{"compound": "amorphous InGaZnO4 (cooled at 270 K/ps)", "system": "O atom (neighbours Zn at 1.86 Å (which has 3 O), Ga at 1.92 Å (4 O), Zn at 2.14 Å (5 O), In at 2.27 Å (5 O); 3.47 Å from the defect) at an O vacancy (charge +2; the missing O was bonded to 1 In and 2 Zn; nearest metals Zn at 2.6 Å, Zn at 2.7 Å, In at 3.1 Å, Zn at 3.5 Å and Ga at 3.6 Å)", "method": "HSE06 on r²SCAN geometries", "remark": "such values missed their lab check; a learned potential made the glass; includes a lasting rearrangement of the glass", "¹⁷O quadrupole coupling constant (C_Q) [MHz]": 3.19, "EFG asymmetry parameter η": 0.40}